Crystal  Symmetry  System  Functional  Result
Cs₂InYBr₆  Fm-3m, no. 225  -  PBE+SOC  lowest optical phonon frequency at Γ (imaginary shown as negative) -28.61 1/cm
ZrFe₆Ge₆  P6/mmm, no. 191  under biaxial strain of +2.4% in the (11-20) plane  DFT (r2SCAN)  magnetization M 1.15 μ_B/atom